- gaseous Rh(Me-amd)(CO)2, Me-amd: N,N'-dimethylacetamidinate: PBE0-D3(BJ) Rh-N distance (centre to ligand) 2.067 Å, Rh-C distance (centre to ligand) 1.846 Å, intrinsic atomic orbital charge on the central Rh 0.45 e, Bader charge on the central Rh 0.65 e
- gaseous Rh(NH2)(OAc)2, name: bis(acetato)(amido)rhodium: ωB97X-D3(BJ) Rh-N distance 1.827 Å, shortest Rh-O distance (center to ligand) 2.068 Å, longest Rh-O distance (center to ligand) 2.088 Å, smallest N-Rh-O angle 95 degrees, largest N-Rh-O angle 140 degrees, smallest O-Rh-O angle 63 degrees
- gas-phase protolytic ligand exchange between RhCl(CO)2 and (CH3)3CNH2 forming Rh((CH3)3CNH)(CO)2 and HCl: ωB97X-D3(BJ) Rh-N distance (new bond in the first product) 1.91 Å, Rh-N Mayer bond order (new bond in the first product) 0.88, Hirshfeld charge on the Rh in the first product 0.22 e, H-Cl distance (new bond in the second product) 1.28 Å, H-Cl Mayer bond order (new bond in the second product) 0.99
- ligand-exchange channel of the gas-phase RhCl(PF3)2 + SiH3N(CH3)2 reaction leading to Rh(N(CH3)2)(PF3)2 + SiH3Cl: ωB97X-D3(BJ) Rh-N distance (new bond in the first product) 1.91 Å, Rh-N Mayer bond order (new bond in the first product) 0.93, Hirshfeld charge on the Rh in the first product 0.11 e, Si-Cl distance (new bond in the second product) 2.05 Å, Si-Cl Mayer bond order (new bond in the second product) 1.13, Hirshfeld charge on the Si in the second product 0.34 e
- the reactant complex of the gas-phase ligand exchange Rh(Me-amd)(CO)2 + BH3 → RhH(CO)2 + BH2N(C(CH3)(NCH3))(CH3), singlet; Me-amd: N,N'-dimethylacetamidinate: ωB97X-D3(BJ) Rh-N distance (bond that the reaction breaks) 2.08 Å, Rh-N Mayer bond order (bond that the reaction breaks) 0.70, B-H distance (bond that the reaction breaks) 1.22 Å, B-H Mayer bond order (bond that the reaction breaks) 0.93, Rh-H distance (bond that the reaction forms) 2.94 Å, Rh-H Mayer bond order (bond that the reaction forms) 0.00
- gaseous Rh(NMe2)2, name: bis(dimethylamido)rhodium: ωB97X-D3(BJ) Rh-N distance (center to ligand) 1.872 Å, N-Rh-N angle 152 degrees